{"compound": "ordered GaAs0.75P0.25", "space_group": "No. 215", "system": "in the unit cell of In4As3P", "method": "GFN1-xTB (tight binding)", "lowest zone-center optical phonon frequency (negative if imaginary) [1/cm]": 75.18}
{"compound": "L12 YAl3", "space_group": "Pm-3m", "method": "r²SCAN", "lowest zone-center optical phonon frequency (negative if imaginary) [1/cm]": 178.8}
{"compound": "ordered W0.5Mo0.5SeTe", "space_group": "No. 156", "system": "(0001) in-plane biaxial strain of +2.25%", "method": "r2SCAN+rVV10", "lowest zone-center optical phonon frequency (negative if imaginary) [1/cm]": 14.65}
{"compound": "MoAg", "space_group": "No. 65", "method": "PET-OMat-S (machine-learned potential)", "remark": "doubtful: it relaxed to a cell whose proportions differ from the given one's by over 8%", "lowest zone-center optical phonon frequency (negative if imaginary) [1/cm]": 116.7}
{"compound": "ordered KCd0.5Hg0.5Cl3", "space_group": "No. 123", "method": "SevenNet-l3i5 (machine-learned potential)", "lowest zone-center optical phonon frequency (negative if imaginary) [1/cm]": -39.99}
{"compound": "Nb3TiO8", "space_group": "Cmmm", "method": "SevenNet-0 (machine-learned potential)", "lowest zone-center optical phonon frequency (negative if imaginary) [1/cm]": 79.88}
{"compound": "ordered CuIn0.5Ga0.5O2", "space_group": "No. 187", "method": "GGA-PBE", "lowest zone-center optical phonon frequency (negative if imaginary) [1/cm]": 27.17}
{"compound": "Ba2LaAu3O6", "space_group": "No. 123", "method": "MACE-MPA-0 (machine-learned potential)", "lowest zone-center optical phonon frequency (negative if imaginary) [1/cm]": -90.66}